calcium difluoride (CaF2) (Fm-3m), +3% biaxial strain in the (110) plane, other dimensions held
functional: GLLB-SC
calculated minimum direct energy gap: 12.72 eV
experiment: unstrained CaF2 (fluorite, Fm-3m): smallest direct gap 11.7 eV (single crystal, Γ15-Γ1 interband transition, above exciton peak, reflection spectra)

Mn7Pt (P-6m2)
functional: DFT-PBEsol
mean atomic volume: 10.9 A^3/atom

Co2GaSc (Cmcm)
functional: DFT-PBEsol
min. optical phonon freq. at Γ (imag. as negative): 41.60 cm^-1

CuSbTe3 (Cmc21)
functional: DFT-PBEsol
mean atomic volume: 30.1 A^3/atom

Au2Ba (Cmmm)
functional: BLYP
bulk modulus B_0: 45 GPa

Cu5Ir (R32)
functional: DFT-r2SCAN
mean atomic volume: 12.1 A^3/atom

α-CTa2 (P-3m1), at 5 GPa
functional: DFT-r2SCAN
electronic DOS in a window of about ±0.2 eV centered on the Fermi energy: 0.221 states/eV per atom
Fermi velocity averaged over the Fermi surface: 5.031 10⁵ m/s

B20 chromium monogermanide (P213), +1.5% uniaxial strain along [111], other dimensions held
functional: rev-vdW-DF2
net magnetic moment μ: 0.38 μ_B/atom

S2Sb (C2/m), started as C2/m
functional: r2SCAN+D3(BJ)
calculated energy gap: 1.30 eV

Ca3OSi (Imma)
functional: DFT (LDA)
remark: doubtful: it includes the strain energy of another functional's geometry
enthalpy of formation: -1.75 eV per atom

calcium metavanadate (CaV2O6) (C2/m)
functional: MS0
remark: doubtful
m_h* (harmonic average over directions): 3.419 m_e

GeSb3Zr2 (P-4m2)
functional: PET-MAD-S 1.6 (machine-learned potential)
enthalpy of formation: -0.64 eV per atom